Calculated properties

- CH3OH* → CH3O* + H* on ethylbenzene-precovered Mo(110) (1.7 molecules/nm²), 1.75 nm² cell, PhEt: ethylbenzene: RPBE//rev-vdW-DF2 (remark: not checked against measurements; the search may have missed a lower arrangement of the layer) surface reaction energy ΔE, each adsorbate in its own cell -1.35 eV